ordered MgSe$_{0.5}$S$_{0.5}$ in #8
functional: PBEsol
shear modulus (Hill average): 16.07 GPa
Young's modulus (Hill average): 43.79 GPa
energy of mixing from MgSe and MgS in the P63mc structure: 3.128 meV/atom
Poisson's ratio (Hill average): 0.362
longitudinal speed of sound in a polycrystal: 5.215 km/s
transverse speed of sound in a polycrystal: 2.425 km/s

InGaS$_{3}$ in #155
functional: PET-MAD-S 1.6 (machine-learned potential)
shear modulus (Hill average): 26.38 GPa
Young's modulus (Hill average): 71.93 GPa
elastic constant C11: 138.5 GPa
elastic constant C12: 81.36 GPa
elastic constant C13: 54.69 GPa
elastic constant C33: 135.8 GPa

ordered Mg$_{0.25}$Cd$_{0.25}$Zn$_{0.5}$O in #6
functional: LDA
shear modulus (Hill average): 32.54 GPa
Young's modulus (Hill average): 90.34 GPa

Cu2AlInW4O16 in C2
functional: PET-MAD-S 1.6 (machine-learned potential)
shear modulus (Hill average): 51.68 GPa
Young's modulus (Hill average): 136.8 GPa
highest zone-centre vibration of the computed cell: 856.2 cm⁻¹
energy of mixing from CuInW2O8 and CuAlW2O8 in the C2/c structure: 11.95 meV/atom
Poisson's ratio (Hill average): 0.324
longitudinal speed of sound in a polycrystal: 5.021 km/s

La$_{4}$N$_{3}$H$_{2}$F in #10
functional: PET-MAD-S 1.6 (machine-learned potential)
shear modulus (Hill average): 27.77 GPa
Young's modulus (Hill average): 74.45 GPa
highest zone-centre vibration of the computed cell: 942.2 cm⁻¹

Ti2CrN3 in Immm
functional: PET-OMat-S (machine-learned potential)
shear modulus (Hill average): 132.1 GPa
Young's modulus (Hill average): 335.1 GPa
Poisson's ratio (Hill average): 0.268
longitudinal speed of sound in a polycrystal: 8.605 km/s
transverse speed of sound in a polycrystal: 4.842 km/s
elastic Debye temperature: 762.1 K

GaAlSbBi in #160
functional: MACE-MPA-0 (machine-learned potential)
shear modulus (Hill average): 21.90 GPa
Young's modulus (Hill average): 57.29 GPa
elastic constant C11: 83.43 GPa
elastic constant C12: 34.10 GPa
elastic constant C13: 31.24 GPa
elastic constant C33: 87.72 GPa

ordered Mg$_{0.125}$Cd$_{0.375}$Zn$_{0.5}$O in #156
functional: MACE-MPA-0+D3(BJ) (machine-learned potential)
shear modulus (Hill average): 26.66 GPa
Young's modulus (Hill average): 74.08 GPa
elastic constant C11: 146.8 GPa
elastic constant C12: 92.45 GPa
elastic constant C13: 88.53 GPa
elastic constant C33: 175.7 GPa

ordered GaSb$_{0.25}$As$_{0.75}$ in #215
functional: LDA
shear modulus (Hill average): 40.20 GPa
Young's modulus (Hill average): 100.4 GPa
elastic constant C11: 105.1 GPa
elastic constant C12: 47.52 GPa
elastic constant C44: 50.30 GPa
Poisson's ratio (Hill average): 0.249

Sc$_{2}$In$_{2}$AlGaN$_{6}$ in #6
functional: MACE-MPA-0+D3(BJ) (machine-learned potential)
shear modulus (Hill average): 114.4 GPa
Young's modulus (Hill average): 291.3 GPa
highest zone-centre vibration of the computed cell: 615.8 cm⁻¹
energy of mixing from ScInGaN3 and ScInAlN3 in the P21/m structure: -0.534 meV/atom
Poisson's ratio (Hill average): 0.273
longitudinal speed of sound in a polycrystal: 7.593 km/s

ordered InP$_{0.5}$Sb$_{0.5}$ in #156
functional: PET-OMat-S (machine-learned potential)
shear modulus (Hill average): 20.21 GPa
Young's modulus (Hill average): 52.61 GPa
elastic constant C11: 72.83 GPa
elastic constant C12: 33.72 GPa
elastic constant C13: 22.98 GPa
elastic constant C33: 92.78 GPa

InGa$_{3}$Al$_{2}$P$_{2}$As$_{4}$ in #6
functional: PET-MAD-S 1.6 (machine-learned potential)
shear modulus (Hill average): 39.67 GPa
Young's modulus (Hill average): 99.37 GPa
highest zone-centre vibration of the computed cell: 415.3 cm⁻¹
energy of mixing from Ga2AlPAs2 and In2AlPAs2 in the Pm structure: -0.423 meV/atom